First-principles data

## monoclinic Li$_2$AcInSe$_3$S in Cm
GGA-PBEsol results
direction-averaged hole mass m$_h$ (harmonic mean): 0.626 m0
G$_{VRH}$: 24.20 GPa
Hill-averaged Young's modulus: 62.48 GPa
Poisson's ratio ν$_H$ in the Hill approximation: 0.291
longitudinal wave speed c$_L$ in a polycrystal: 3.863 km/s

## monoclinic K$_2$CdThS$_4$ in P2/m
EV93 results
direction-averaged hole mass m$_h$ (harmonic mean): 0.968 m0

## K2GaInO4 in P2/m
GGA-PBEsol results
remark: doubtful
direction-averaged hole mass m$_h$ (harmonic mean): 1.339 m0

## tetragonal ordered Na$_{0.5}$Li$_{0.5}$InTe$_2$ in I-4
mBEEF results
direction-averaged hole mass m$_h$ (harmonic mean): 0.502 m0

## monoclinic HgIn$_2$Te$_3$Se in Cm
r²SCAN+D3(BJ) results
direction-averaged hole mass m$_h$ (harmonic mean): 0.486 m0
energy of mixing ΔE$_{mix}$ (reference states: HgIn$_2$Se$_4$ and HgIn$_2$Te$_4$, both in space group P-42m): 7.445 meV per atom

## cubic CaZrRhAl in F-43m
WC results
direction-averaged hole mass m$_h$ (harmonic mean): 0.455 m0

## monoclinic KAgAcScSe$_4$ in P2/m
optB86b-vdW results
remark: doubtful
direction-averaged hole mass m$_h$ (harmonic mean): 0.408 m0

## triclinic Cu$_2$HgBrCl$_2$I in P1
GFN1-xTB (tight binding) results
remark: doubtful
direction-averaged hole mass m$_h$ (harmonic mean): 4.832 m0

## trigonal AlAsSiS in P3m1
rev-vdW-DF2 results
direction-averaged hole mass m$_h$ (harmonic mean): 0.422 m0
G$_{VRH}$: 20.55 GPa
Hill-averaged Young's modulus: 51.28 GPa
elastic modulus C$_{11}$: 122.6 GPa
elastic modulus C$_{12}$: 27.71 GPa

## tetragonal Mg$_3$BN$_3$ in P4/mmm
MS-PBEl results
remark: doubtful
direction-averaged hole mass m$_h$ (harmonic mean): 0.956 m0

## CaLaS2F in P4/nmm
r²SCAN results
remark: doubtful
direction-averaged hole mass m$_h$ (harmonic mean): 1.398 m0

## orthorhombic LaYIn$_2$O$_6$ in Pmn2$_1$
r²SCAN results
direction-averaged hole mass m$_h$ (harmonic mean): 1.111 m0
highest Gamma-point phonon wavenumber of the calculated cell: 616.5 cm⁻¹
energy of mixing ΔE$_{mix}$ (reference states: LaInO$_3$ and YInO$_3$, both in space group Pnma): 4.425 meV per atom